crystal; system; method; remark; result
cyclo[C(CH2CH3)(SiH)CHCHCHCH] adsorbed on Ni/Si-terminated NiSi(010) (axes b < a < c); -; rev-vdW-DF2; -; intra-adsorbate Si–H bond length 1.50 Å
adsorbed SiH3Cl on Si-terminated tetragonal MoSi2(112); -; rev-vdW-DF2; -; "intra-adsorbate Si–H bond length 1.49 Å; intra-adsorbate Si–Cl bond length 2.09 Å"
SiH4 on Si-terminated C54 TiSi2(111) with 10.3 preadsorbed Cl atoms per nm²; surface cell area 1.36 nm²; rev-vdW-DF2; "the surface itself rearranges; the layer rearranges into a lower form than its reference; the layer has a lower arrangement that the search missed; may include a further rebuilding of the surface"; intra-adsorbate Si–H bond length 1.49 Å
adsorbed SiHOC(CH3)(CHC(CH3)(O)) on Ir(211); -; rev-vdW-DF2; -; intra-adsorbate Si–H bond length 1.49 Å